## C6H8N2O2 (space group P21/c)
HSE12s results
calculated minimum direct band gap: 3.374 eV